| formula | case | method | remark | solute segregation energy to the energetically preferred site from a substitutional site in bulk HfO2 (negative if bound) [eV] |
|---|---|---|---|---|
| substitutional Zr replacing Hf at the monoclinic HfO2 (101) twin boundary | charge 0, one solute atom per 0.82 nm² | DD-PBE0 | not checked against measurements | -0.04 |